Calculated properties

| Crystal | Case | Theory | Remark | Result |
|---|---|---|---|---|
| reaction of adsorbed HCl with adsorbed O to give adsorbed OH and adsorbed Cl on the Al-terminated (10-11) surface of Ni2Al3 | - | rev-vdW-DF2 | not checked against measurements | ΔE_rxn (species adsorbed separately) -1.46 eV |
| dissociation of adsorbed HCOOH into adsorbed COOH and H on Rh(111) at an EtCp precoverage of 1.9 nm⁻² | surface cell area 1.57 nm² | optB88-vdW//rev-vdW-DF2 | not checked against measurements | ΔE_rxn (species adsorbed separately) -0.61 eV |
| Cl-terminated Si0.5Ge0.5(100)-(2×1) with one Cl per dimer atom | etch step (*Si)2SiCl2 → the surface without it + SiCl2(g) (SiCl2 leaving; once the site has reacted with 1 HCl), at the Si that starts bonded to Cl at 2.06, Cl at 2.07, Si at 2.36 and Si at 2.38 Å, whose 2.36 Å bond breaks, whose 2.38 Å bond breaks, 1.22 nm² cell | RPBE//r2SCAN+rVV10 | not checked against measurements; includes the strain of a crowded layer; one random arrangement of the alloy; other bonds change too | energy change to the adsorbed products prior to desorption 1.52 eV |
| the reaction Hf(CH3)Cp2* → HfCp2* + CH3* on Si-terminated HfSi(210) (axes b < c < a) | - | optB88-vdW//rev-vdW-DF2 | this method puts whole depositions too far uphill | ΔE_rxn (species adsorbed separately) 0.81 eV |
| H2(ads) → 2 H(ads) on the Ir(211) surface with a preadsorbed hfac coverage of 2.2 nm⁻² | 1.82 nm² cell, hfac: hexafluoroacetylacetonate | RPBE//rev-vdW-DF2 | not checked against measurements; it may split as it lands | ΔE_rxn (species adsorbed separately) -0.85 eV |
| dried amorphous SiO2, with strained, exposed Si and 1.4 free OH per nm² | reaction O-H* + SiH3(NiPr2) → O-SiH3* + HNiPr2 (first ligand exchange), 1.45 nm² supercell | HSE06-D3(BJ)//r2SCAN+rVV10 | not checked against measurements; one patch of a glass that a learned potential made | reaction energy from separated reactants to separated products -0.84 eV; energy of the separated products relative to the separated reactants for the best site identified -0.90 eV; ΔE_rxn from separated reactants to products still adsorbed on the surface -1.56 eV; energy required to desorb the gaseous product 0.72 eV |
| the reaction IrCl* → Ir* + Cl* on Al/Ir-terminated IrAl(110) precovered with 6.8 Al(CH3) per nm² | 1.02 nm² cell | rev-vdW-DF2 | this method puts whole depositions too far uphill; the layer rearranges into a higher form than its reference, and a lower one may exist; an adsorbed state may be short-lived | ΔE_rxn (species adsorbed separately) 1.80 eV |
| OH-covered bixbyite Y2O3(111), bridging OH site density 3.1 per nm² | reaction OH* + CF3COOH → O2CCF3* + H2O (surface group's replacement), 1.94 nm² surface cell | RPBE//r2SCAN+rVV10 | not checked against measurements | reaction energy from separated reactants to separated products -0.47 eV |